crystal, space group, functional, result
AgAuCuGa2, "Fmm2, orthorhombic", optB88-vdW, density of states within about 0.4 eV of the Fermi level 0.294 states/eV per atom
CuSiF6 (cupric hexafluorosilicate), "P-1, triclinic", HSE, largest spin moment on one atom 0.873 μB